DFT results

GaTaO4 (Cmmm) by PET-OMat-S (machine-learned potential) (remark: without LO-TO splitting) => highest phonon wavenumber at q = 0 (without LO–TO splitting) 794 cm-1
KLaO<sub>6</sub>Zr<sub>2</sub> (P4/mmm) by MACE-MPA-0 (machine-learned potential) => lowest ω<sub>opt</sub>(Γ) (< 0 if imaginary) -96.07 cm-1